According to r²SCAN, V11ReSi4 (I-42m) has a formation energy of -0.55 eV per atom.

According to r²SCAN, Mg3Rh3In (R-3m) has a formation energy of -0.52 eV per atom.